We ran r2SCAN on C on Si's site next to interstitial Na in alpha-quartz SiO2 in P3221 (charge +1, C1 symmetry, local vibrational mode: the 5th highest of 5, in a phonon gap) (remark: may lie within the host's longitudinal optical band) and found that its modal KE fraction (nearby Si, lower value of 2) is 0.10 and its fraction of the mode's kinetic energy on a nearby O atom is 0.02. When a C interstitial (Cᵢ) in 4H-SiC (4H polytype, charge +2, Cs symmetry, local vibrational mode: the highest of 2, mainly a stretch of C-C) is calculated with r2SCAN, the fraction of the mode's kinetic energy on one C atom 1.27 Å from the defect C atom is 0.50, the fraction of the mode's kinetic energy localized on the defect's C atom is 0.50 and the angle of the mode eigenvector to the crystallographic c axis at the defect's carbon atom is 57 °. We ran r2SCAN on a pair made of a Si-for-Hf substitution and a Hf-site vacancy (Si_Hf–V_Hf) in monoclinic HfO₂ in P2₁/c, No. 14 (charge -4, C1 symmetry, local vibrational mode: the highest of 3) and found that its mode kinetic energy fraction on O at 1.58 Å from the defect Si atom (higher value of 2 such neighbors) is 0.43, its fraction of the mode's kinetic energy localized on the defect's Si atom is 0.38 and its KE(O)/KE(mode) for O at 1.58 Å from defect Si (lower ratio of 2 such atoms) is 0.16. When a N antisite on the Ga site (N_Ga) in alpha-GaN (charge +1, C3v symmetry, local vibrational mode: the 3rd highest of 5, mostly of atoms other than the defect's N, in a phonon gap) is calculated with r2SCAN, the modal KE fraction (N neighbor, 1.48 Å from defect N) is 0.32, the modal KE fraction (N neighbor, 1.49 Å from defect N) is 0.32 and the modal KE fraction (N neighbor, 1.51 Å from defect N) is 0.31. We ran r2SCAN on a pair made of substitutional Al and a C interstitial defect (Al_Si–Cᵢ) in c-Si (charge 0, C2v symmetry, local vibrational mode: the highest of 3) and found that its fraction of the mode's kinetic energy localized on the defect's C atom is 0.83, its higher of the kinetic energy distribution (KED) fractions for the 2 silicon atoms 1.81 Å from the defect's carbon is 0.09, its lower of the kinetic energy distribution (KED) fractions for the 2 silicon atoms 1.81 Å from the defect's carbon is 0.09 and its angle between ⟨110⟩ and the displacement of the defect C atom is 0 °.